First-principles data

When Y4P2Te (R-3m) is calculated with r2SCAN+rVV10, the E_F-referenced center of mass of the occupied Te 5p partial DOS is -3.83 eV. We ran r2SCAN+rVV10 on SnAs (I4mm) and found that its E_F-referenced center of mass of the occupied As 4p partial DOS is -3.38 eV. When SnMg3Rb2As4 (Cm) is calculated with r2SCAN+rVV10, the E_F-referenced center of mass of the occupied As 4s partial DOS is -10.05 eV, the As 4p electron count per atom (filled states) is 4.5 and the E_F-referenced center of mass of the occupied As 4p partial DOS is -1.82 eV. When AgSb2TeS3 (R-3m) is calculated with r2SCAN+rVV10, the E_F-referenced center of mass of the occupied Te 5s partial DOS is -11.13 eV, the Te 5p electron count per atom (filled states) is 4.3, the E_F-referenced center of mass of the occupied Te 5p partial DOS is -2.53 eV, the S 3p electron count per atom (filled states) is 4.7 and the E_F-referenced center of mass of the occupied S 3p partial DOS is -3.30 eV. We ran DFT-r2SCAN on Mo6LuS8 (R-3) and found that its E_F-referenced center of mass of the occupied S 3p partial DOS is -3.97 eV. When Y4GeAs2 (I-42d) is calculated with DFT-r2SCAN, the E_F-referenced center of mass of the occupied As 4s partial DOS is -11.36 eV, the As 4p electron count per atom (filled states) is 3.9 and the E_F-referenced center of mass of the occupied As 4p partial DOS is -3.38 eV. When Y8CTe3Se3 (R-3m) is calculated with r2SCAN+rVV10, the E_F-referenced center of mass of the occupied Te 5p partial DOS is -4.17 eV, the Se 4p electron count per atom (filled states) is 4.5 and the E_F-referenced center of mass of the occupied Se 4p partial DOS is -5.11 eV. We ran r2SCAN+rVV10 on ScGeTe3 (P21/m) and found that its E_F-referenced center of mass of the occupied Te 5s partial DOS is -10.74 eV, its Te 5p electron count per atom (filled states) is 4.4 and its E_F-referenced center of mass of the occupied Te 5p partial DOS is -2.18 eV. We ran DFT-r2SCAN on Pd2AcBaP2 (P-3m1) and found that its E_F-referenced center of mass of the occupied Pd 4d partial DOS is -3.07 eV, its P 3p electron count per atom (filled states) is 4.0 and its E_F-referenced center of mass of the occupied P 3p partial DOS is -2.73 eV. When Mn2Tl3Se4 (C2/c) is calculated with r2SCAN+rVV10, the E_F-referenced center of mass of the occupied Se 4p partial DOS is -2.55 eV. When RhTl2Br6 (Fm-3m) is calculated with r2SCAN+rVV10, the E_F-referenced center of mass of the occupied Br 4p partial DOS is -1.86 eV. When La8GeSb3Te4 (R-3m) is calculated with r2SCAN+rVV10, the E_F-referenced center of mass of the occupied Ge 4p partial DOS is -1.43 eV, the Sb 5s electron count per atom (filled states) is 1.5, the E_F-referenced center of mass of the occupied Sb 5s partial DOS is -9.23 eV, the Sb 5p electron count per atom (filled states) is 3.7, the E_F-referenced center of mass of the occupied Sb 5p partial DOS is -2.36 eV and the Te 5s electron count per atom (filled states) is 1.6. We ran r2SCAN+rVV10 on ordered K1.5Na0.5USe3 (C2/m) and found that its E_F-referenced center of mass of the occupied Se 4p partial DOS is -2.63 eV. When La4GeAsS2 (P2/m) is calculated with r2SCAN+rVV10, the E_F-referenced center of mass of the occupied Ge 4p partial DOS is -1.24 eV, the As 4s electron count per atom (filled states) is 1.5, the E_F-referenced center of mass of the occupied As 4s partial DOS is -10.34 eV, the As 4p electron count per atom (filled states) is 3.7, the E_F-referenced center of mass of the occupied As 4p partial DOS is -2.38 eV and the S 3p electron count per atom (filled states) is 4.6. When LaMo6S8 (R-3) is calculated with DFT-r2SCAN, the E_F-referenced center of mass of the occupied S 3p partial DOS is -3.88 eV. When CuPu3S6 (Cmc21) is calculated with DFT-r2SCAN, the E_F-referenced center of mass of the occupied S 3p partial DOS is -2.98 eV. When ordered LaNiAs0.5P0.5 (P-6m2) is calculated with DFT-r2SCAN, the E_F-referenced center of mass of the occupied As 4s partial DOS is -11.28 eV, the As 4p electron count per atom (filled states) is 3.8, the E_F-referenced center of mass of the occupied As 4p partial DOS is -3.42 eV, the P 3p electron count per atom (filled states) is 3.9 and the E_F-referenced center of mass of the occupied P 3p partial DOS is -3.49 eV. We ran DFT-r2SCAN on MnPa2SeS4 (C2/m) and found that its E_F-referenced center of mass of the occupied Se 4p partial DOS is -3.61 eV, its S 3p electron count per atom (filled states) is 4.5 and its E_F-referenced center of mass of the occupied S 3p partial DOS is -4.01 eV. We ran DFT-r2SCAN on KFeZrS3 (Cmcm) and found that its E_F-referenced center of mass of the occupied S 3p partial DOS is -4.08 eV. When ordered LaTe0.8S0.2 (I4/mmm) is calculated with r2SCAN+rVV10, the E_F-referenced center of mass of the occupied Te 5p partial DOS is -3.94 eV, the S 3p electron count per atom (filled states) is 4.6 and the E_F-referenced center of mass of the occupied S 3p partial DOS is -4.52 eV. When LaY2AlC (P4/mmm) is calculated with DFT-r2SCAN, the E_F-referenced center of mass of the occupied Al 3p partial DOS is -0.95 eV, the C 2p electron count per atom (filled states) is 3.3 and the E_F-referenced center of mass of the occupied C 2p partial DOS is -1.84 eV. When La3CBi (Pnma) is calculated with r2SCAN+rVV10, the E_F-referenced center of mass of the occupied Bi 6s partial DOS is -10.74 eV, the Bi 6p electron count per atom (filled states) is 3.7 and the E_F-referenced center of mass of the occupied Bi 6p partial DOS is -2.33 eV. We ran r2SCAN+U on Pu2KCs3Br9 (P-1) and found that its E_F-referenced center of mass of the occupied Pu 5f partial DOS is -1.42 eV, its Br 4p electron count per atom (filled states) is 5.5 and its E_F-referenced center of mass of the occupied Br 4p partial DOS is -4.38 eV. When Zr3InTe6 (P2_1/m) is calculated with r2SCAN+rVV10, the E_F-referenced center of mass of the occupied Te 5s partial DOS is -11.38 eV, the Te 5p electron count per atom (filled states) is 4.4 and the E_F-referenced center of mass of the occupied Te 5p partial DOS is -2.98 eV. When ZnZrBaAs3 (P2_1/m) is calculated with r2SCAN+rVV10, the E_F-referenced center of mass of the occupied As 4s partial DOS is -10.19 eV, the As 4p electron count per atom (filled states) is 4.2 and the E_F-referenced center of mass of the occupied As 4p partial DOS is -1.99 eV. When TlHg3Se2 (C2/m) is calculated with r2SCAN+rVV10, the E_F-referenced center of mass of the occupied Se 4p partial DOS is -2.93 eV. When BiIn3Te (P2_1/m) is calculated with r2SCAN+rVV10, the E_F-referenced center of mass of the occupied Bi 6p partial DOS is -2.51 eV, the Te 5s electron count per atom (filled states) is 1.7, the E_F-referenced center of mass of the occupied Te 5s partial DOS is -11.31 eV, the Te 5p electron count per atom (filled states) is 4.3 and the E_F-referenced center of mass of the occupied Te 5p partial DOS is -2.85 eV. When CoPuBC (P4/nmm) is calculated with DFT-r2SCAN, the E_F-referenced center of mass of the occupied B 2p partial DOS is -4.01 eV, the C 2p electron count per atom (filled states) is 3.0 and the E_F-referenced center of mass of the occupied C 2p partial DOS is -2.74 eV. When Co2CeAs2 (I4/mmm) is calculated with DFT-r2SCAN, the E_F-referenced center of mass of the occupied As 4s partial DOS is -12.26 eV, the As 4p electron count per atom (filled states) is 3.6 and the E_F-referenced center of mass of the occupied As 4p partial DOS is -4.61 eV. We ran r2SCAN+rVV10 on Lu2Cs2Sb2S (I4/mmm) and found that its E_F-referenced center of mass of the occupied Sb 5s partial DOS is -8.42 eV, its Sb 5p electron count per atom (filled states) is 4.2, its E_F-referenced center of mass of the occupied Sb 5p partial DOS is -1.54 eV, its S 3p electron count per atom (filled states) is 4.7 and its E_F-referenced center of mass of the occupied S 3p partial DOS is -4.70 eV. When Sn4AsSe3 (I4/mmm) is calculated with r2SCAN+rVV10, the E_F-referenced center of mass of the occupied As 4p partial DOS is -3.06 eV, the Se 4p electron count per atom (filled states) is 4.5 and the E_F-referenced center of mass of the occupied Se 4p partial DOS is -3.52 eV. We ran r2SCAN+rVV10 on La6Sb3AsP2 (C2/m) and found that its E_F-referenced center of mass of the occupied P 3p partial DOS is -1.91 eV.